DFT-PBE run on TiNiGe2 (titanium nickel germanide) in #31, (100) surface, 5.8 Å film (remark: doubtful: it includes the strain energy of another functional's geometry) finished: E_surf = 1.00 J/m2
DFT-PBE run on PtNiCuZn intermetallic in #25, (110) surface, 4.3 Å film finished: E_surf = 1.31 J/m2
PET-OMAD-S (machine-learned potential) run on Ta2Nb2C3 (tantalum niobium carbide) in #160, (11-20) surface, 4.7 Å film finished: E_surf = 3.35 J/m2
optB86b-vdW run on B19 WIr (001), 4.9 Å film (remark: doubtful: it includes the strain energy of another functional's geometry) finished: E_surf = 2.86 J/m2
PBE+D3(BJ) run on CdHgSe2 (cadmium mercury selenide) in #156, (11-20) surface, 6.6 Å film (remark: doubtful: it includes the strain energy of another functional's geometry) finished: E_surf = 0.36 J/m2
PET-OMat-S (machine-learned potential) run on beta-tin (100) in #141, 14.8 Å film finished: E_surf = 0.37 J/m2; vs observed: Sn (I41/amd): mean surface energy = 0.685 J/m² (at the melting point)
DFT-r2SCAN run on Ca3CdO4 (calcium cadmium oxide) in #123, (110) surface, 9.5 Å film (remark: doubtful: it includes the strain energy of another functional's geometry) finished: E_surf = 0.75 J/m2
DFT-PBEsol run on Zn2SeTe (11-20) in #156, 8.3 Å film finished: E_surf = 0.27 J/m2
DFT-PBE run on Pb5Se4Te (100) in #12, 18.9 Å film (remark: doubtful: it includes the strain energy of another functional's geometry) finished: E_surf = 0.35 J/m2
TPSS run on karrooite (MgTi2O5) in Cmcm, (001) surface, 10.1 Å film (remark: doubtful: it includes the strain energy of another functional's geometry) finished: E_surf = 1.24 J/m2
PET-MAD-S 1.6 (machine-learned potential) run on In5P2As3 in R3m, (11-20) surface, 6.5 Å film finished: E_surf = 0.68 J/m2
DFT-PBEsol run on WTiO4 (tungsten titanium oxide) in #65, (010) surface, 13.7 Å film finished: E_surf = 0.85 J/m2